Simulation summary

transition-state theory on r2SCAN+rVV10 (no better than guessing on published processes) predicts that the initial uptake of tetrakis(dimethylamido)hafnium after the inhibitor butylphosphonic acid (100 Pa; a layer with a one-molecule gap in each cell wherever it stays) on Ru(0001) (clean) vs. a-HfO$_2$ (6.7 OH nm⁻²) (under 10 Pa of precursor) (remark: this method missed its lab check on sticking probabilities; first steps on ideal surfaces, not a film's selectivity; one patch of a glass that a learned potential made; the limits are for a further step that takes 1 s or no time; this approach missed its lab check on selectivity; uptake on HfO2 may be too high; uptake on Ru(0001) may be too low) has a lower limit of log10 r$_{uptake}$(Ru(0001)) − log10 r$_{uptake}$(HfO$_2$) at 150 °C of -49.7, a lower limit of log10 r$_{uptake}$(Ru(0001)) − log10 r$_{uptake}$(HfO$_2$) at 250 °C of -41.3, an upper limit of log10 of the uptake rate on Ru(0001) over that on HfO$_2$ at 150 °C of -16.9 and an upper limit of log10 of the uptake rate on Ru(0001) over that on HfO$_2$ at 250 °C of -14.8.